| formula | space group | system | functional | remark | result | measured |
|---|---|---|---|---|---|---|
| V₅Pt | Cmmm, orthorhombic | in the V₅Ni lattice | DFT-LDA | - | DOS near E_F (about ±0.2 eV) 0.821 states/eV per atom | - |
| Zr2HfTi3O2 | Imm2 | - | vdW-DF2 | - | DOS near E_F (about ±0.4 eV) 0.661 states/eV per atom; enthalpy of mixing ΔH_mix from the Cmmm end members ZrTi₂O and ZrHf₂O 8.882 meV/atom | - |
| Sc2TiAl | Fm-3m | - | DFT (PBEsol) | - | mass per unit volume 3.488 g/cm³; avg. NN distance r_NN 2.942 Å; a-axis lattice constant 6.795 Å; average distance from the Sc site to its 8 nearest neighbors 2.942 Å | - |
| WHfSi₂ | P2₁/m, monoclinic | - | DFT (PBEsol) | - | formation energy from the elements -0.45 eV/atom | - |
| SnGe₂Si₂ | R3m, rhombohedral | - | GFN1-xTB (tight binding) | - | mean atomic volume 24.9 Å³/atom | - |
| wurtzite beryllium monosulfide | P6₃mc, hexagonal | - | HSE06 hybrid DFT | - | calculated E_gap 4.62 eV | BeS (F-43m): band gap = 5.5 eV |
| Zr3TiAu4Al4 | C2/m | - | DFT (PBEsol) | - | total magnetic moment per atom 0.02 μB/atom | - |
| In₂PBi | P3m1, trigonal | - | DFT (PBEsol) | - | lowest zone-centre optic mode frequency (negative when imaginary) 15.52 cm-1 | - |
| Ba2ZrNbO6 | Fm-3m | - | r2SCAN meta-GGA | without LO-TO splitting | top zone-centre optical mode 747 cm-1 | - |
| Zr₄BiAs₃Se₄ | Cm, monoclinic | - | r2SCAN meta-GGA | - | DOS near E_F (about ±0.4 eV) 0.203 states/eV per atom; highest Gamma-point phonon wavenumber of the calculated cell 250.9 cm-1; enthalpy of mixing ΔH_mix from the Immm end members ZrAsSe and ZrBiSe 8.317 meV/atom | - |
| Cd₇S₄Te₂Se | Imm2, orthorhombic | - | HSE06 hybrid DFT | - | formation energy from the elements -0.71 eV/atom | - |
| CaTa2O6 | C2/m | - | r2SCAN+rVV10 | - | calculated minimum direct band gap 4.746 eV | - |
| CaIn2O4 | Cmcm | +0.5% biaxial strain in the (100) plane | SevenNet-l3i5+D3(BJ) (machine-learned potential) | - | lowest zone-centre optic mode frequency (negative when imaginary) 51.22 cm-1 | - |
| RuIr₂Si₂ | P-3m1, trigonal | - | vdW-DF-cx | - | formation energy from the elements -0.50 eV/atom | - |
| TaMo₂Pt | P4₂/mmc, tetragonal | - | r2SCAN meta-GGA | - | mean atomic volume 16.1 Å³/atom | - |
| Ca₂MgTe₂S | Immm, orthorhombic | - | BEEF-vdW | - | bulk modulus 41 GPa | - |